Formula & Symmetry & Case & Method & Remark & Formation enthalpy [eV] \\
\hline
monoclinic NaSr$_2$RuO$_6$ & P2$_1$/c, monoclinic & neutral ruthenium-on-sodium antisite, 40-atom cell, from the pure elements & HSE06 hybrid DFT & doubtful: it includes the strain energy of another functional's geometry & -3.59 \\
orthorhombic gadolinium aluminate (GdAlO$_3$) & Imma, orthorhombic & neutral oxygen vacancy (5-fold site), 40-atom cell, from the pure elements & HSE06 hybrid DFT & doubtful: it includes the strain energy of another functional's geometry & 6.62 \\
Sn2GeS2Se4 & P3m1 & neutral F interstitial, 36-atom cell, from the pure elements & GAM & doubtful: it includes the strain energy of another functional's geometry & -2.89 \\
trigonal ordered In$_{0.125}$Ga$_{0.875}$Te$_{0.375}$Se$_{0.625}$ & P3m1, trigonal & neutral tellurium-on-selenium antisite (site 1 of 5), 48-atom cell, from the pure elements & HSE06+D3(BJ) & doubtful: it includes the strain energy of another functional's geometry & 0.38 \\
tetragonal NbPt$_3$ & I4/mmm, tetragonal & neutral platinum vacancy (site 1 of 2), 36-atom cell, Pt-rich & r2SCAN+SOC & doubtful: it includes the strain energy of another functional's geometry & 1.35 \\
rhombohedral tristrontium dibismuthide (Sr$_3$Bi$_2$) & R$\bar{3}$c, rhombohedral & neutral hydrogen in an interstitial position, 30-atom cell, Bi-rich & DFT-LDA & doubtful: it includes the strain energy of another functional's geometry & 0.53 \\
tetragonal ordered Sn$_{0.25}$Si$_{0.75}$ & P$\bar{4}$m2, tetragonal & neutral silicon vacancy (site 1 of 5), 24-atom cell, Sn-rich & BLYP & doubtful: it includes the strain energy of another functional's geometry & 1.70 \\
rhombohedral MgScPd$_4$Ga$_2$ & R$\bar{3}$m, rhombohedral & neutral scandium-on-palladium antisite (next to 4 Ga, 3 Mg and 1 Sc), 32-atom cell, from the pure elements & HSE06 hybrid DFT & doubtful: it includes the strain energy of another functional's geometry & 1.33 \\
RhNi3Se8 & P-3m1 & neutral Ni interstitial, 36-atom cell, from the pure elements & DFT-LDA & doubtful: it includes the strain energy of another functional's geometry & -0.02 \\
monoclinic Zn$_6$STe$_5$ & Pm, monoclinic & neutral native zinc interstitial, 24-atom cell, from the pure elements & r2SCAN meta-GGA & - & 2.53 \\
orthorhombic RhPtAl$_2$ & Cmmm, orthorhombic & neutral aluminum-on-platinum antisite, 32-atom cell, from the pure elements & LAK & doubtful: it includes the strain energy of another functional's geometry & 1.99 \\
monoclinic AuTeSe & P2/c, monoclinic & neutral gold vacancy (4-fold site), 24-atom cell, from the pure elements & HSE06 hybrid DFT & doubtful: it includes the strain energy of another functional's geometry & 1.29 \\
cubic TaIrCo$_4$ & F$\bar{4}$3m, cubic & neutral tantalum vacancy, 24-atom cell, from the pure elements & r2SCAN meta-GGA & - & 3.91 \\
rhombohedral InGa$_6$P$_7$ & R3m, rhombohedral & neutral gallium vacancy (site 6 of 6), 42-atom cell, from the pure elements & SCAN+rVV10 & doubtful: it includes the strain energy of another functional's geometry & 4.58 \\
orthorhombic Hf$_5$ZrC$_3$N$_3$ & Amm2, orthorhombic & neutral carbon vacancy (next to 6 Hf), 24-atom cell, from the pure elements & optB88-vdW & doubtful: it includes the strain energy of another functional's geometry & 2.22 \\
SrPd2InSi & P4/nmm & neutral Sr vacancy, 30-atom cell, from the pure elements & PET-OMat-S (machine-learned potential) & - & 2.91 \\
Hf5Cu3 & P4/mmm & neutral Cu-on-Hf antisite (8-fold site), 32-atom cell, Hf-rich & optPBE-vdW & doubtful: it includes the strain energy of another functional's geometry & 0.85 \\
orthorhombic Ta3ReSe8 & Imm2 & neutral rhenium-on-tantalum antisite (site 2 of 2), 24-atom supercell, referenced to the pure elements & rVV10 & - & 0.82 \\
orthorhombic ZrRhPdAu & Pmmm, orthorhombic & neutral gold vacancy, 32-atom cell, from the pure elements & HSE06 hybrid DFT & doubtful: it includes the strain energy of another functional's geometry & 1.77 \\
tetragonal MgLa$_9$Sn$_2$ & P4/mmm, tetragonal & neutral magnesium-on-lanthanum antisite (site 2 of 4), 24-atom cell, from the pure elements & r2SCAN+SOC & doubtful: it includes the strain energy of another functional's geometry & 0.51 \\
InAl4P4As & Imm2 & neutral Al vacancy (site 2 of 4), 30-atom cell, from the pure elements & DFT (PBEsol) & doubtful & 4.25 \\
VNi14Ge & P4/mmm & neutral Ni vacancy (site 3 of 5), 32-atom cell, from the pure elements & DFT (PBEsol) & - & 1.96 \\
Ti2NbB4 & Immm & neutral Ti vacancy, 35-atom cell, from the pure elements & PET-OMat-S (machine-learned potential) & - & 4.56 \\
monoclinic InGa$_2$AsSb$_2$ & Pm, monoclinic & neutral gallium vacancy (site 1 of 4), 24-atom cell, from the pure elements & HSE06 hybrid DFT & doubtful: it includes the strain energy of another functional's geometry & 2.41 \\
cubic V$_3$W & Fm$\bar{3}$m, cubic & neutral vanadium vacancy (next to 8 V), 32-atom cell, W-rich & DFT (PBEsol) & - & 3.10 \\
rhombohedral In$_6$GaN$_2$As$_5$ & R3m, rhombohedral & neutral native gallium interstitial, 42-atom cell, from the pure elements & HSE06 hybrid DFT & doubtful: it includes the strain energy of another functional's geometry & -0.23 \\
triclinic hilgardite (Ca$_2$H$_2$B$_5$O$_{10}$Cl) & P1, triclinic & neutral hydrogen vacancy (site 1 of 2), 40-atom cell, from the pure elements & DFT (PBEsol) & - & 2.99 \\
rhombohedral YInSe$_3$ & R$\bar{3}$, rhombohedral & neutral indium vacancy, 30-atom cell, from the pure elements & r2SCAN+D3(BJ) & - & 5.06 \\
tetragonal ordered Zr$_{0.5}$Ti$_{0.5}$CuSi$_2$ & P4mm, tetragonal & neutral silicon vacancy (next to 4 Si, 2 Ti and 2 Zr), 32-atom cell, from the pure elements & DFT-LDA & doubtful: it includes the strain energy of another functional's geometry & 2.49 \\
orthorhombic SrAl$_2$Se$_2$Te$_2$ & Cccm, orthorhombic & neutral selenium-on-tellurium antisite, 28-atom cell, from the pure elements & DFT-LDA & doubtful: it includes the strain energy of another functional's geometry & -0.63 \\
hexagonal TiW$_2$NbSe$_8$ & P$\bar{6}$m2, hexagonal & neutral niobium-on-tungsten antisite, 36-atom cell, from the pure elements & PET-MAD-S 1.6 (machine-learned potential) & doubtful: it includes the strain energy of another functional's geometry & -1.21 \\
tetragonal Sr$_2$Ag$_4$ZnSn$_3$ & P$\bar{4}$m2, tetragonal & neutral silver vacancy (site 2 of 3), 30-atom cell, from the pure elements & r2SCAN+SOC & - & 0.75 \\